DFT results

Q: What does r2SCAN+rVV10//rev-vdW-DF2 give for the reaction Mo(PhMe)2* → Mo(cyclo[C(CH2)CHCHCHCHCH])(PhMe)* + H* on Mo(110) precovered with 9.1 CO per nm² (simulation cell of 1.75 nm² in the surface plane) (remark: the same calculation in rev-vdW-DF2 missed its lab check on clean surfaces' barriers; any barrier to entering the layer is left out)?
A: The energy of the transition state relative to the gas-phase reactant is -2.08 eV.

Task: estimate the rev-vdW-DF2 result for the reaction Ru(hfac)2(CO)2* → Ru(hfac)2(CO)* + CO* on Ru(0001) precovered with 3.8 CO per nm² (1.59 nm² cell, hfac: hexafluoroacetylacetonate) (remark: this method missed its lab check on clean surfaces' barriers; any barrier to entering the layer is left out).
Answer: energy of the transition state relative to the gas-phase reactant -2.70 eV

Task: estimate the r2SCAN+rVV10//rev-vdW-DF2 result for the reaction H2O* → OH* + H* on Ir(111) precovered with 1.9 (MeCp) per nm² (1.61 nm² cell) (remark: the same calculation in rev-vdW-DF2 missed its lab check on clean surfaces' barriers; any barrier to entering the layer is left out).
Answer: energy of the transition state relative to the gas-phase reactant 0.17 eV

Q: What does optB88-vdW//rev-vdW-DF2 give for the reaction Rh(Me-amd)(CO)2* → Rh(CO)2* + Me-amd* on Rh(111) precovered with 23.5 B per nm² (1.57 nm² cell, Me-amd: N,N'-dimethylacetamidinate) (remark: the same calculation in rev-vdW-DF2 missed its lab check on clean surfaces' barriers; the layer has a lower arrangement that the search missed; the surface itself rearranges; the search may have missed a lower arrangement of the layer; DFT didn't follow the whole path)?
A: The energy of the transition state relative to the gas-phase reactant is -2.18 eV.